DFT results

evGW0@r2SCAN gives Ga4B3As7 in R3m, no. 160 (biaxial ε∥ = +2%, (0001) plane) a theoretical bandgap energy of 0.85 eV. PBEsol gives Hf2WPt in P4/mmm a C13 of 140.4 GPa, a C33 of 290.9 GPa, a C44 of 79.55 GPa, a ν (Hill average) of 0.335, an isotropic aggregate VP of 4.117 km s⁻¹ and a transverse acoustic velocity vT in polycrystalline form of 2.052 km s⁻¹.